Calculations on tetragonal CuPdPt2 (P4/mmm, no. 123) with r2SCAN yield a log-log slope of magnetic moment versus volume of 9.46 and a B of 219 GPa. With r2SCAN, we obtain for tetragonal Au4Ti3 (I4/mmm, no. 139) a log-log slope of magnetic moment versus volume of 2.34 and a B of 159 GPa. Calculations on tetragonal AuGa4Ni3Y2 (P-4m2, no. 115) with r2SCAN yield a log-log slope of magnetic moment versus volume of 1.34 and a B of 118 GPa. Calculations on MnTeF2 (R-3m) with r²SCAN+U+rVV10 yield a log-log slope of magnetic moment versus volume of 0.00 and a B of 18.5 GPa. With r2SCAN, we obtain for Y12Co6Sn (Im-3) a log-log slope of magnetic moment versus volume of 2.88 and a B of 54.3 GPa. With r2SCAN, we obtain for ScZr2Zn9 (R-3m) a log-log slope of magnetic moment versus volume of 0.37 and a B of 105 GPa. Calculations on orthorhombic GaSi3V12 (Pmmm, no. 47) with r2SCAN yield a log-log slope of magnetic moment versus volume of 0.75 and a B of 199 GPa. With r²SCAN+rVV10, we obtain for rhombohedral AlBaCuSr (R3m, no. 160) a log-log slope of magnetic moment versus volume of -5.37 and a B of 15.8 GPa. With r2SCAN, we obtain for tetragonal CrCu4Pd5 (P4/mmm, no. 123) a log-log slope of magnetic moment versus volume of 0.64 and a B of 165 GPa. Calculations on monoclinic Al12Mg16Mn (Cm, no. 8) with r2SCAN yield a log-log slope of magnetic moment versus volume of 0.40 and a B of 54.8 GPa. With r2SCAN, we obtain for Nd2Co15Ga2 (R-3m) (remark: 4f moments left out) a log-log slope of magnetic moment versus volume of 0.68 and a B of 152 GPa. Calculations on Zr4CoZn3 (P4/mmm) with r2SCAN yield a log-log slope of magnetic moment versus volume of 0.88 and a B of 117 GPa. Calculations on Zr5Au3S (P63/mcm) with r2SCAN yield a log-log slope of magnetic moment versus volume of 2.20 and a B of 138 GPa. Calculations on hexagonal OSc3Zn (P63/m, no. 176) with r2SCAN yield a log-log slope of magnetic moment versus volume of 0.13 and a B of 94.1 GPa. Calculations on orthorhombic LaMnO4Sr (Cmcm, no. 63) with r²SCAN+U yield a log-log slope of magnetic moment versus volume of 0.22 and a B of 146 GPa. Calculations on FeNiRh2 (P4/mmm) with r2SCAN yield a log-log slope of magnetic moment versus volume of 1.58 and a B of 208 GPa. Calculations on tetragonal IrMn3 (P4/mmm, no. 123) with r2SCAN yield a log-log slope of magnetic moment versus volume of 0.66 and a B of 127 GPa. In experiments on Pd (fcc, Fm-3m), the bulk modulus is 181 GPa (298 K). Calculations on dhcp Pd (P63/mmc) with r2SCAN yield a log-log slope of magnetic moment versus volume of 0.25 and a B of 183 GPa. Calculations on orthorhombic Ag2FeSc6 (Amm2, no. 38) with r2SCAN yield a log-log slope of magnetic moment versus volume of 1.12 and a B of 69.5 GPa. Calculations on hexagonal Al3CoLu2 (P63/mmc, no. 194) with r2SCAN yield a log-log slope of magnetic moment versus volume of 3.57 and a B of 96.2 GPa. With r2SCAN, we obtain for cubic GaZr3 (Pm-3n, no. 223) a log-log slope of magnetic moment versus volume of -7.25 and a B of 103 GPa. With r2SCAN, we obtain for Hf3CrAl3Ge2 (P-62m) a log-log slope of magnetic moment versus volume of 2.00 and a B of 130 GPa. With r2SCAN, we obtain for tetragonal Ag2F6Rh (P42/mnm, no. 136) a log-log slope of magnetic moment versus volume of 0.18 and a B of 49.2 GPa. Calculations on orthorhombic dicobalt germanide (Co2Ge) (Pnma, no. 62) with r2SCAN yield a log-log slope of magnetic moment versus volume of 1.66 and a B of 197 GPa.